DFT results

Within r2SCAN+SOC, rhombohedral BaPdAu2 (R-3m, #166) is found to have a calculated E_gap of 0.00 eV.